First-principles data

* ordered ZnS0.8Se0.2 in Cm: GGA-PBEsol formation energy -0.78 eV per atom
* AgCo2 intermetallic in P-3m1: vdW-DF-cx formation energy 0.31 eV per atom
* ScTeCl, two-dimensional crystal: DFT-LDA electron affinity 5.15 eV
* ordered Na0.5Li0.5TaO3 in R3, +1.5% uniaxial strain along [0001]: GGA-PBE energy relative to the unstrained cell 1.411 meV/atom, uniaxial stress, positive in tension 2.795 GPa
* mercury gallium arsenide HgGa2As2 in Cmmm: DFT-LDA formation energy 0.06 eV per atom
* MoSeTe in P-3m1: GGA-PBE (remark: doubtful: it includes the strain energy of another functional's geometry) formation energy -0.37 eV per atom
* Cd2BeSe3 in P3m1: r2SCAN+D3(BJ) volume 24.3 Å³ per atom
* gallium scandium aluminum oxide GaScAl2O6 in R3, -2% biaxial strain in the (0001) plane: GGA-PBEsol strain normal to the (0001) plane 1.464 %
* ordered TiVSi1.5Sn0.5 in Pm: r²SCAN density of states within about 0.2 eV of the Fermi level 0.672 states/eV per atom
* calcium lanthanum aluminum oxide CaLaAlO4 in I4mm: GGA-PBEsol calculated smallest direct gap 3.366 eV
* cubic perovskite SrRuO3: GGA-PBE (remark: not the ground state) formation energy -1.78 eV per atom
* ordered Sn0.75Si0.25C in P-43m: GW (G0W0@PBE) calculated smallest direct gap 2.269 eV
* ordered W0.25Mo0.75S1.5Se0.5 in Pm, -1% uniaxial strain along [010]: r2SCAN+D3(BJ) longest distance from Se to its first shell of neighbours 2.531 Å, mean transverse strain 0.189 %
* Ge3Si3N8 in C2, +2.25% biaxial strain in the (010) plane: MACE-MPA-0 (machine-learned potential) energy relative to the unstrained cell 10.45 meV/atom, mean in-plane stress, positive in tension 6.813 GPa
* In3Ga2AlN6 in P3m1: GGA-PBEsol volume 13.2 Å³ per atom
* hafnium iron tin germanide HfFe5Sn2Ge2 in Cm: RPBE density of states within about 0.2 eV of the Fermi level 0.682 states/eV per atom, spin polarisation near the Fermi level -28.57 %, largest spin moment on one atom 2.472 μB